According to DD-PBE0 on HSE06 geometries, a nearest-neighbor Ca_Ga–Ca_Ga pair in GaN (charge -1, spin 1/2, about Cs symmetry, nucleus: Ca with 5 N at 2.20 to 2.93 Å, part of the defect, 2.29 Å from the atom with the most spin) (remark: the isotropic part lacks core polarization) has a ⁴³Ca Fermi contact coupling of 0.62 MHz and an anisotropic ⁴³Ca hyperfine constant b (A∥ = a + 2b) of -1.97 MHz.